Simulation summary

Formula, System, Method, Remark, Ea [eV], Reverse barrier height measured from the adsorbed product state [eV]
a-SiO2 surface with an areal OH density of 4.1 × 10¹⁴ cm⁻², "reaction O-H* + O-SnMe3* → (O)2SnMe2* + CH4 (later ligand exchange; following O-H* + SnMe4 → O-SnMe3* + CH4; the grafted Sn is bonded to one O of the surface), 1.45 nm² cell", HSE06-D3(BJ)//r2SCAN+rVV10, r2SCAN+rVV10 missed its lab check on barriers; may be largely strain; one patch of a glass that a learned potential made, 1.52, 1.91